First-principles data

compound & space group & system & method & surface energy [J m⁻²] \\
\hline
hexagonal dinickel silicide(101̄0) & - & outermost layer NiSi, subsurface 2 Ni & DFT-r2SCAN & 2.23 \\
Cs2RbCo(CN)6 & P21/c & (001) surface, ending in half a plane of Cs2N2 over C & DFT-r2SCAN & 0.23 \\
orthorhombic Ba₄P₂O(1 1 0) & Cmce, orthorhombic & outermost layer Ba, subsurface Ba and P & r2SCAN+rVV10 & 0.75 \\
Nb6SbTe & Pm-3 & (111) surface, ending in half a plane of Sb over 3 Nb & DFT-r2SCAN & 2.08 \\
triclinic Cs₄Re₆(CN)₄S₉(0 1 1̄) & P1̄, triclinic & outermost layer N, subsurface N and Cs & r2SCAN+rVV10 & 0.18 \\
Ni3V2O8 & Cmce & (110) surface, ending in O over half a plane of O and NiVO & r2SCAN+U & 1.07 \\
hexagonal Zr₅Pt₃(101̄1) & P6₃/mcm, hexagonal & outermost layer half a plane of ZrPt, subsurface Zr & DFT-r2SCAN & 1.83 \\
GdAg2Si2 & I4/mmm & (001) surface, ending in half a plane of Ag over Si & DFT-r2SCAN & 1.33 \\
triclinic BiMgO(AsO₄) & P1̄, triclinic & (0 1 1̄)-oriented surface, outermost layer O, subsurface O & DFT-r2SCAN & 0.83 \\
orthorhombic Cu₂SO₄ (dicopper sulfate) & Fddd, orthorhombic & (0 0 1)-oriented surface, outermost layer CuO₂, subsurface S & r2SCAN+rVV10 & 0.31 \\
orthorhombic BaZnS₂(0 0 1) & Pnma, orthorhombic & outermost layer S, subsurface Ba & r2SCAN+rVV10 & 0.74 \\
SrPtIn & Pnma & (001) surface, ending in In over Pt & DFT-r2SCAN & 0.96 \\
triclinic CuNi₉O₁₀(1 2 0) & P1̄, triclinic & outermost layer O, subsurface CuNi₉O₈ & r2SCAN+U & 1.01 \\
C54 titanium disilicide(0 1 0) & Fddd, orthorhombic & outermost layer Si, subsurface Ti & DFT-r2SCAN & 1.95 \\
triclinic Na₂Ni(SeO₄)₂·2H₂O(0 1 1̄) & P1̄, triclinic & outermost layer Na, subsurface H & r2SCAN+U & 0.33 \\
Y2Al3Si2 & C2/m & (001) surface, ending in half a plane of Al over Al and Y & DFT-r2SCAN & 1.16 \\
orthorhombic SmCoO₃ (samarium cobaltate) & Pnma, orthorhombic & (0 1 0)-oriented surface, outermost layer half a plane of Co, subsurface O & r2SCAN+U & 2.52 \\
cubic Mn₃GeC(1 1 1) & Pm3̄m, cubic & outermost layer half a plane of C, subsurface Mn₃Ge & DFT-r2SCAN & 1.64 \\
Ba2CaOsO6 & Fm-3m & (110) surface, ending in 2 O over Ba2CaOsO2 & DFT-r2SCAN & 1.00 \\
gamma-manganese monosulfide(213̄0) & P6₃mc, hexagonal & outermost layer MnS, subsurface MnS & DFT-r2SCAN & 0.61 \\
LiNb13O33 & C2/m & (001) surface, ending in half a plane of LiO2 over Nb & DFT-r2SCAN & 0.93 \\
orthorhombic Cu₂NiF₅(0 0 1) & Cmcm, orthorhombic & outermost layer Cu, subsurface F & DFT-r2SCAN & 0.30 \\
rhombohedral YbMo₆Se₈(011̄2) & R3̄, rhombohedral & outermost layer Se, subsurface half a plane of Se and Mo & DFT-r2SCAN & 0.54 \\
tetragonal Sc₂Ir₅SiB₂(3 1 1) & P4/mbm, tetragonal & outermost layer half a plane of Ir, subsurface B & DFT-r2SCAN & 2.02 \\
triclinic C₆H₅K₂NaO₇ (dipotassium sodium citrate) & P1̄, triclinic & (0 0 1)-oriented surface, outermost layer H, subsurface O & r2SCAN+rVV10 & 0.21 \\
trigonal SrRhTeO₆(101̄2) & P3̄1c, trigonal & outermost layer 4 O, subsurface RhTe & DFT-r2SCAN & 0.87 \\
PuIr2Si2 & P4/nmm & (100) surface, ending in PuIr2Si2 over PuIr2Si2 & DFT-r2SCAN & 1.76 \\
Mo5Ge3 & I4/mcm & (101) surface, ending in Mo over Ge & DFT-r2SCAN & 1.83 \\
zinc orthosilicate phase III(1 0 0) & - & outermost layer Zn₂O₂, subsurface O & DFT-r2SCAN & 0.98 \\
Bi2P4O13 & C2/c & (001) surface, ending in BiO over 2 O & DFT-r2SCAN & 0.33 \\
AlIrO4 & Cmmm & (010) surface, ending in O over AlIrO2 & DFT-r2SCAN & 0.92 \\
tetragonal WMo(1 0 1) & P4/nmm, tetragonal & outermost layer half a plane of Mo, subsurface WMo & DFT-r2SCAN & 3.49 \\